Calculated properties

[WC] tetragonal ZrNbN2 (P4/mmm) (remark: doubtful: it includes the strain energy of another functional's geometry): energy of mixing from ZrN and NbN in the Fm-3m structure = 18.43 meV/atom